DFT-r2SCAN gives a (110) thin film of MnAu₂Zn (about 9 Å thick, with Ag for the outermost Au) a DOS within ~0.2 eV of EF of 0.361 states/eV per atom and a largest local spin magnetic moment μ_spin of 4.467 μB.
DFT-r2SCAN predicts that the MgTaRh₂ (110) surface (space group P4/mmm) (4.3 Å film) has an E_vac − EF of 4.23 eV.
DFT-HSE06 predicts that La3FeAu (space group C2/m) has a total magnetic moment per atom of 0.45 Bohr magnetons per atom.
DFT-PBEsol predicts that the Hf_Mo defect in Ti₂MoPd (space group P4/mmm) (1 in 8) has a substitution energy of 0.77 eV.
r2SCAN+rVV10 gives the Fe_Cr defect in WMo₂Cr (space group P4/mmm) (1 in 8) a largest local spin magnetic moment μ_spin of 2.789 μB.
DFT-PBEsol predicts that the Pt₈Ga (110) surface (space group I4/mmm) (11.7 Å film) has an E_vac − EF of 5.60 eV.
optB88-vdW gives the V_Hf⁰ defect (site 2 of 3) in Hf₃Zr₂N₅ (space group Cm) (30-atom cell) a DOS within ~0.4 eV of EF of 0.315 states/eV per atom.
DFT-PBEsol predicts that BeCd₃Te₄ (space group I4̄2m) has a K0 of 46 GPa.
BEEF-vdW gives the Ga_Zn defect (site 2 of 4) in Cd₃HgZn₄Te₈ (space group R3m) (1 in 12) (remark: doubtful: it includes the strain energy of another functional's geometry) a substitution energy of 0.79 eV.
vdW-DF-cx gives the Cr_Al defect (6-fold site) in delta-Pd₂Al₃ (1 in 27) a DOS within ~0.4 eV of EF of 0.296 states/eV per atom, a spin polarization ratio near the Fermi energy of 15.40 %, a net μ_spin per cell of 4.012 μB and a largest local spin magnetic moment μ_spin of 3.489 μB.
PET-MAD-S 1.6 (machine-learned potential) gives a neutral W-on-Mo antisite in a sheet of WMoSe2Te2 (36-atom cell, from the pure elements) an E_f of 0.56 eV.
PET-OMat-S (machine-learned potential) gives the V_Se⁰ defect in lithium aluminum diselenide (LiAlSe₂) (space group I4̄2d) (32-atom cell, from the pure elements) an E_f of 3.20 eV.
DFT-HSE06 gives the MgPtAgGa (110) surface (space group F4̄3m) (11.1 Å film) an E_vac − EF of 4.43 eV.
r2SCAN+D3(BJ) gives the Sc₆In₂O (111) surface (space group Fm3̄m) (15.4 Å film) an E_surf of 1.54 J/m^2.
DFT-PBEsol predicts that Zr₃Ir₂PdAl₃ (space group P6̄2m) has a lowest optical-branch frequency at the BZ center (negative for an imaginary mode) of 110.9 cm-1.
DFT-r2SCAN predicts that the V_P⁰ defect (site 3 of 5) in Mo₈P₅ (space group Pm) (26-atom cell) has a DOS within ~0.4 eV of EF of 0.612 states/eV per atom.
DFT (LDA) predicts that neutral antisite potassium on the rubidium sublattice (site 1 of 2) in Rb₂KTlI₄ (space group P2/m, #10) (relative to the pure elements, supercell of 32 atoms) (remark: doubtful: it includes the strain energy of another functional's geometry) has an E_f of 0.11 eV.
MACE-MPA-0 (machine-learned potential) gives the Bi_As defect (4-fold site) in Ca₂MgRh₄As₃ (space group P4̄m2) (1 in 12) a substitution energy of 0.47 eV.
DFT-PBEsol gives Hf substituting for Zr (8-fold site) in Zr5Pb3 (space group P63/mcm) (1 in 20) a substitution energy of 0.34 eV.
DFT-PBEsol gives the (010) surface of SrZrSe3 (space group Pnma) (5.9 Å film) an electron affinity χ of 4.34 eV.
DFT-HSE06 predicts that the (11-20) surface of AgZnGa (space group P3m1) (5.8 Å film) (remark: doubtful: it includes the strain energy of another functional's geometry) has an E_surf of 0.77 J/m^2.
HISS predicts that Sr₂Ag₂In (space group P4/mbm) has a theoretical bandgap energy of 0.00 eV.
HISS gives the Cd_Al defect in Nb₄AlC₂ (space group Cmcm) (1 in 4) a DOS within ~0.4 eV of EF of 0.314 states/eV per atom.
DFT-PBEsol predicts that the Mg_Na defect in sodium hexafluorobismuthate (NaBiF₆) (space group R3̄) (1 in 4) has a substitution energy of -2.46 eV.